Ni4BSi [P4/mmm] by DFT-r2SCAN → average DOS within approximately ±0.2 eV of the Fermi level 0.289 states/eV per atom
Os4Sr2GeP3 [Amm2] by DFT-PBEsol → average DOS within approximately ±0.2 eV of the Fermi level 0.382 states/eV per atom
Ru3Ga2B2 [Cmmm], +1.2% uniaxial strain along [001] by DFT-HSE06 → average DOS within approximately ±0.2 eV of the Fermi level 0.262 states/eV per atom, strain-induced change in total energy 1.640 meV per atom, σ (uniaxial, tension positive) 4.121 GPa
NaAc2FeS6 [Fm-3m] by DFT-PBEsol → average DOS within approximately ±0.2 eV of the Fermi level 0.664 states/eV per atom, spin polarisation near the Fermi level -51.92 %, isotropic shear modulus μ (Hill approximation) 9.74 GPa, E_Hill 27.99 GPa, second-order elastic constant C11 117.2 GPa, second-order elastic constant C12 51.99 GPa
CoCrF6 [R-3] by DFT-PBEsol → average DOS within approximately ±0.2 eV of the Fermi level 0.735 states/eV per atom, spin polarisation near the Fermi level -100 %, isotropic shear modulus μ (Hill approximation) 39.48 GPa, E_Hill 87.93 GPa, second-order elastic constant C11 78.21 GPa, second-order elastic constant C12 -11.98 GPa
NiRu [Pm-3m], on the lattice of NiCu by r2SCAN+SOC → average DOS within approximately ±0.2 eV of the Fermi level 0.926 states/eV per atom, highest spin moment of any atom 0.003 μ_B
LuNiPd3In [R3m] by DFT-PBEsol → average DOS within approximately ±0.2 eV of the Fermi level 0.605 states/eV per atom
B19 PtV, under 2.5 GPa pressure by TPSS → average DOS within approximately ±0.2 eV of the Fermi level 0.988 states/eV per atom, avg. Fermi velocity v_F 3.208 10⁵ m/s